First-principles data

formula, symmetry, system, method, remark, kinetic barrier to dissociation of surface-bound H2S with the r2SCAN meta-GGA [eV]
Mg2Ni3Si (magnesium nickel silicide), R-3m, (01-12) surface plane, DFT (r2SCAN), "on (01−12), S nearest to Ni, H to Mg", 0.21